{"formula": "Co-Cu-Al compound CoCu4Al5", "sg": "C2/m, no. 12", "case": "(1 0 0)-oriented surface, 15.0 Å film", "xc": "LDA", "E_vac − EF [eV]": 4.4}
{"formula": "lanthanum chromium phosphide LaCr2P2", "sg": "I4/mmm, no. 139", "case": "(1 0 1)-oriented surface, 7.1 Å film", "xc": "LDA", "remark": "doubtful", "N(E) within ~0.2 eV of EF [states/eV per atom]": 0.767, "spin polarisation of the electronic states near the Fermi level [%]": -5.61, "largest single-site spin moment (m_max) [μB]": 3.026}
{"formula": "calcium aluminum fluoride CaAlF6", "sg": "Fm-3m, no. 225", "xc": "r2SCAN", "unit-cell parameter a [Å]": 8.079, "ρ_calc [g/cm3]": 2.281, "mean distance to the closest neighbouring atom [Å]": 1.848, "smallest interatomic separation [Å]": 1.791}
{"formula": "C15 TiCo2", "case": "substitutional calcium on the titanium site, 1 in 8", "xc": "LDA", "N(E) within ~0.4 eV of EF [states/eV per atom]": 1.382}